Task: estimate the r2SCAN+rVV10 result for a K dopant on an Al site in In3AlAs4 in P-43m (atomically ordered alloy).
Answer: distance between K and its nearest neighbor As in the +1 charge state 3.11 Å, off-center displacement of K (charge state +1) 1.21 Å, distance between K and its nearest neighbor As in the 0 charge state 2.98 Å, off-center displacement of K (charge state 0) 1.08 Å, distance between K and its nearest neighbor As in the -1 charge state 2.89 Å and off-center displacement of K (charge state -1) 0.90 Å